When Pd2TeSeS2 (P1) (-0.5% biaxial strain in the (001) plane) is calculated with r2SCAN, the strain energy per atom is 0.478 meV/atom and the mean biaxial stress (tension positive) is -0.698 GPa.

We ran PBEsol on LiTlTiF6 (P312) (+3% biaxial strain in the (0001) plane, other dimensions held) and found that its strain energy per atom is 4.111 meV/atom and its mean biaxial stress (tension positive) is 1.933 GPa.

When Ga2AlP3 (Cm) (+2% biaxial strain in the (010) plane, other dimensions held) is calculated with PET-OMAD-S (machine-learned potential), the strain energy per atom is 9.403 meV/atom and the mean biaxial stress (tension positive) is 3.576 GPa.

When CaScSb2 (I4/mmm) (+2.4% biaxial strain in the (001) plane) is calculated with LDA (remark: doubtful), the strain energy per atom is 8.486 meV/atom.

We ran r2SCAN on IrWO4 (I41md) (-1.6% uniaxial strain along [100]) (remark: doubtful) and found that its strain energy per atom is 3.208 meV/atom.

We ran PET-OMat-S (machine-learned potential) on lithium trisilicate (Pbcm) (-1.6% uniaxial strain along [100]) and found that its strain energy per atom is 0.858 meV/atom and its σ_uniaxial (tensile > 0) is -1.392 GPa.

We ran LDA on MnFe4Al3 (P4/mmm) (-1% uniaxial strain along [001]) (remark: doubtful) and found that its strain energy per atom is 0.746 meV/atom and its σ_uniaxial (tensile > 0) is -2.356 GPa.

We ran r2SCAN on Cd3SSe2 (P3m1) (+3.6% uniaxial strain along [0001]) and found that its strain energy per atom is 6.618 meV/atom and its σ_uniaxial (tensile > 0) is 2.299 GPa.

When GaNbO4 (C2/m) (+4.5% biaxial strain in the (001) plane, other dimensions held) is calculated with PBEsol, the strain energy per atom is 55.09 meV/atom and the mean biaxial stress (tension positive) is 14.16 GPa.

We ran vdW-DF on SiGe4C3 (I-42m) (+1.5% biaxial strain in the (100) plane) and found that its strain energy per atom is 5.671 meV/atom and its mean biaxial stress (tension positive) is 3.346 GPa.

We ran PBEsol on LaPS (Pnma) (+3% uniaxial strain along [100]) and found that its strain energy per atom is 7.683 meV/atom and its σ_uniaxial (tensile > 0) is 3.603 GPa.

When Cs2AuBi (Cmcm) (+1.5% biaxial strain in the (001) plane) is calculated with PET-OMat-S (machine-learned potential), the strain energy per atom is 1.342 meV/atom and the mean biaxial stress (tension positive) is 0.301 GPa.